DFT results

Calculations on monoclinic Bi$_{2}$IrO$_{6}$ (Pc, #7) with r²SCAN yield a bulk modulus under hydrostatic loading of 75.1 GPa.

With r²SCAN, we obtain for Sr2Ca3 (Fdd2) a bulk modulus under hydrostatic loading of 14.3 GPa.

With r2SCAN+rVV10, we obtain for orthorhombic BaMgS$_{2}$ (Pnma, #62) a bulk modulus under hydrostatic loading of 46.2 GPa.

Calculations on monoclinic Sr$_{2}$YbNbO$_{6}$ (P2$_{1}$/c, #14) with r²SCAN yield a bulk modulus under hydrostatic loading of 153 GPa.